DFT results

1. hexagonal N1 Si1 Ti2 (P63/mmc): DFT-r2SCAN ρ_calc 4.68 g cm⁻³, formation energy with respect to competing phases 59 meV/atom, E_coh per atom 6.02 eV atom⁻¹, N(E_F) 0.32 per eV per atom
2. X1-La2SiO5: DFT-r2SCAN ρ_calc 5.46 g cm⁻³, formation energy with respect to competing phases -35 meV/atom, E_coh per atom 6.95 eV atom⁻¹
3. BaLaY4O8 (Pmn21): DFT-r2SCAN ρ_calc 5.97 g cm⁻³, formation energy with respect to competing phases 59 meV/atom, E_coh per atom 6.80 eV atom⁻¹, N(E_F) 0.10 per eV per atom
4. tetragonal B2 Cu2 O6 Sr1 (I-42m): DFT-r2SCAN ρ_calc 4.08 g cm⁻³, formation energy with respect to competing phases 35 meV/atom, E_coh per atom 5.65 eV atom⁻¹; vs measured: density 4.1 g/cm³ (tetragonal)
5. tetragonal K1 O1 Sc2 Te2 (P4/mmm): DFT-r2SCAN ρ_calc 4.31 g cm⁻³, E_coh per atom 4.73 eV atom⁻¹, N(E_F) 0.404 per eV per atom
6. Zr3Ti3Pd16Al7 (P4/mmm): DFT-r2SCAN ρ_calc 8.44 g cm⁻³, formation energy with respect to competing phases 41 meV/atom, E_coh per atom 5.00 eV atom⁻¹, N(E_F) 0.51 per eV per atom
7. monoclinic Be3 Cu2 Hg2 Si1 Te8 (C2): DFT-r2SCAN ρ_calc 6.20 g cm⁻³, formation energy with respect to competing phases 66 meV/atom, E_coh per atom 2.89 eV atom⁻¹
8. tetragonal Bi1 Cs1 O6 Ra1 Te1 (P42/mmc): DFT-PBEsol ρ_calc 8.27 g cm⁻³
9. rhombohedral barium ruthenium oxide Ba5Ru4O15 (R-3m): DFT-r2SCAN ρ_calc 6.26 g cm⁻³, formation energy with respect to competing phases -9 meV/atom, E_coh per atom 5.32 eV atom⁻¹
10. Ca16La7Sb8AsO48 (P1): r2SCANh ρ_calc 5.13 g cm⁻³, formation energy with respect to competing phases 77 meV/atom
11. monoclinic Y-Th-Ni compound Y2ThNi2 (C2/m): DFT-r2SCAN ρ_calc 7.65 g cm⁻³, formation energy with respect to competing phases 1 meV/atom, E_coh per atom 5.02 eV atom⁻¹, N(E_F) 0.78 per eV per atom
12. monoclinic bismuth zirconium selenide Bi6Zr5Se16 (C2/m): rev-vdW-DF2 ρ_calc 6.96 g cm⁻³, formation energy with respect to competing phases 54 meV/atom, N(E_F) 0.42 per eV per atom
13. Hf4Ga3 (I-43d): DFT-r2SCAN ρ_calc 11.25 g cm⁻³, formation energy with respect to competing phases 143 meV/atom, E_coh per atom 5.26 eV atom⁻¹, N(E_F) 0.51 per eV per atom
14. trigonal Fe-Co-Al compound FeCo3Al2 (P-3m1): DFT-r2SCAN ρ_calc 7.01 g cm⁻³, formation energy with respect to competing phases 26 meV/atom, E_coh per atom 4.75 eV atom⁻¹, N(E_F) 0.34 per eV per atom
15. tetragonal gold gallium telluride AuGaTe2 (P-4m2): r2SCAN+rVV10 ρ_calc 7.30 g cm⁻³, formation energy with respect to competing phases 60 meV/atom, E_coh per atom 3.16 eV atom⁻¹, N(E_F) 0.04 per eV per atom
16. alpha-Y2Si2O7: DFT-r2SCAN ρ_calc 4.37 g cm⁻³, formation energy with respect to competing phases 7 meV/atom, E_coh per atom 6.90 eV atom⁻¹; vs measured: density 4.18 g/cm³ (α, theoretical (X-ray) density)
17. orthorhombic scandium tungsten boride ScW2B3 (Cmcm): DFT-r2SCAN ρ_calc 11.40 g cm⁻³, E_coh per atom 6.95 eV atom⁻¹, N(E_F) 0.188 per eV per atom
18. triclinic cesium potassium tin chloride CsK3Sn2Cl8 (P1): r2SCAN+rVV10 ρ_calc 2.92 g cm⁻³, formation energy with respect to competing phases 27 meV/atom, E_coh per atom 3.34 eV atom⁻¹
19. orthorhombic Bi2 Cu3 La1 O3 S3 (Pmmn): DFT-r2SCAN ρ_calc 7.53 g cm⁻³, formation energy with respect to competing phases -9 meV/atom, E_coh per atom 4.40 eV atom⁻¹
20. Y3SnC (Pm-3m): r2SCAN+rVV10 ρ_calc 5.71 g cm⁻³, E_coh per atom 5.65 eV atom⁻¹, N(E_F) 0.432 per eV per atom
21. rhombohedral Pd3 S2 Se6 (R-3): r2SCAN+rVV10 ρ_calc 6.43 g cm⁻³, formation energy with respect to competing phases 23 meV/atom, E_coh per atom 3.49 eV atom⁻¹, N(E_F) 0.38 per eV per atom
22. double perovskite La2NiOsO6: DFT-r2SCAN ρ_calc 8.36 g cm⁻³, formation energy with respect to competing phases 48 meV/atom, E_coh per atom 6.22 eV atom⁻¹
23. orthorhombic titanium niobium rhenium boride TiNb3Re2B4 (Cmcm): DFT-r2SCAN ρ_calc 10.45 g cm⁻³, formation energy with respect to competing phases -19 meV/atom, E_coh per atom 7.17 eV atom⁻¹, N(E_F) 0.29 per eV per atom
24. rhombohedral tantalum nitride Ta6N5 (R-3m): DFT-r2SCAN ρ_calc 15.33 g cm⁻³, E_coh per atom 7.69 eV atom⁻¹, N(E_F) 0.165 per eV per atom